Sb4S3Se3 [Pmc21], +3.6% uniaxial strain along [001]
functional: PBEsol+D3
orientationally averaged effective hole mass (harmonic average): 0.584 m_e

KLuSeTe [Pmm2]
functional: PW91
remark: doubtful
orientationally averaged effective hole mass (harmonic average): 0.882 m_e

cubic perovskite lead hafnate
functional: r²SCAN
remark: doubtful
orientationally averaged effective hole mass (harmonic average): 0.503 m_e

thallium iodide (TlI), two-dimensional structure, ε$_{biax}$ = +2% in plane
functional: LDA
orientationally averaged effective hole mass (harmonic average): 0.282 m_e
energy relative to the unstrained structure: 5.179 meV atom⁻¹
mean in-plane stress (σ$_{xx}$ + σ$_{yy}$)/2 (negative in compression): 0.696 N/m

B1 barium selenide
functional: r²SCAN
orientationally averaged effective hole mass (harmonic average): 0.528 m_e

CaCO3 [Pnma], -1% biaxial strain in the (010) plane
functional: GGA-PBE
remark: doubtful
orientationally averaged effective hole mass (harmonic average): 2.837 m_e

MgTlH$_{3}$ [Pm$\bar{3}$m, No. 221]
functional: LDA
orientationally averaged effective hole mass (harmonic average): 0.384 m_e

RbBSe$_{3}$ [P2$_{1}$/c, No. 14], (100) in-plane biaxial strain of +1.6%
functional: r²SCAN
orientationally averaged effective hole mass (harmonic average): 1.336 m_e
energy relative to the unstrained structure: 1.853 meV atom⁻¹
average of the two in-plane principal stresses (tension taken as positive): 0.682 GPa

InAlO3, sheet
functional: LAK
orientationally averaged effective hole mass (harmonic average): 4.930 m_e

Al5GaN6 [P31m]
functional: optB88-vdW
orientationally averaged effective hole mass (harmonic average): 0.616 m_e

K$_{2}$AgAlCl$_{6}$ [Fm$\bar{3}$m, No. 225], (001) in-plane biaxial strain of +0.8%
functional: GLLB-SC
remark: doubtful
orientationally averaged effective hole mass (harmonic average): 1.058 m_e

Cd$_{5}$ZnS$_{3}$Se$_{3}$ [P3m1, No. 156]
functional: revPBE
orientationally averaged effective hole mass (harmonic average): 0.336 m_e